Computed values

| Formula | Case | Method | Remark | min. d(Ti–Ti), intracluster [Å] | Shortest interatomic distance to O in the surface [Å] | Cluster net charge from Bader analysis [e] | net spin magnetisation of the cluster by Hirshfeld partitioning [μ_B] | Cluster adhesion energy referenced to the unrelaxed gas-phase cluster in its supported shape (positive means bound) [eV] |
|---|---|---|---|---|---|---|---|---|
| a 3-atom Ti cluster on TiN(111), with a full layer of O in the places of the next N | lowest heaped or upright form | r2SCAN+rVV10 | an idealized termination | 2.60 | 1.89 | 2.70 | 3.0 | 8.73 |